Calculated properties

| crystal | space group | system | functional | E_surf [J/m^2] |
|---|---|---|---|---|
| Cu3Zn2Ga3S8 | P-4, tetragonal | (102) slab | r2SCAN | 0.6 |
| LaYO3 | R-3, rhombohedral | (11-20) slab | r2SCAN | 1.1 |
| ordered Sn0.75Ge0.25 | Pmma, orthorhombic | (001) slab | r2SCAN | 0.7 |
| SrPt3Se4 | Pm-3n, cubic | (211) slab | r2SCAN+rVV10 | 0.8 |